First-principles data

Calculations on Ir2AgAuSn8 (space group I4/mmm) with vdW-DF-cx yield a density of states within about 0.4 eV of the Fermi level of 0.443 states/eV per atom.
Calculations on monoclinic WNi₂Pt₂ (space group C2/m) with HSE06 yield a density of states within about 0.4 eV of the Fermi level of 0.493 states/eV per atom, a highest zone-centre vibration of the computed cell of 227.7 cm⁻¹ and an energy of mixing from WNi4 and WPt4 in the I4/m structure of -54.24 meV/atom.
With LDA, we obtain for monoclinic WTlOI₂Br₂ (space group C2/m) a density of states within about 0.4 eV of the Fermi level of 0.545 states/eV per atom, a shear modulus (Hill average) of 25.60 GPa, a Young's modulus (Hill average) of 64.56 GPa, a highest zone-centre vibration of the computed cell of 594.1 cm⁻¹ and a Poisson's ratio (Hill average) of 0.261.
Calculations on monoclinic Sr₃La₃AlGa₂Si₃ (space group C2) with HSEsol yield a density of states within about 0.4 eV of the Fermi level of 0.412 states/eV per atom.
Calculations on GaAlBNAs2 (space group Cm) with AM05 yield a density of states within about 0.4 eV of the Fermi level of 0.079 states/eV per atom.
Calculations on tetragonal Zr₄TiNb₃Ge₄ (space group I4̄2m) with r2SCAN yield a density of states within about 0.4 eV of the Fermi level of 0.516 states/eV per atom and a highest zone-centre vibration of the computed cell of 315.6 cm⁻¹.
With r2SCAN+rVV10, we obtain for Mo3SnS7Te (space group P3m1) (+1% uniaxial strain along [1-100], other dimensions held) a density of states within about 0.4 eV of the Fermi level of 0.087 states/eV per atom.
Calculations on SrZn2Bi2 (space group C2/m) with optB86b-vdW yield a density of states within about 0.4 eV of the Fermi level of 0.102 states/eV per atom.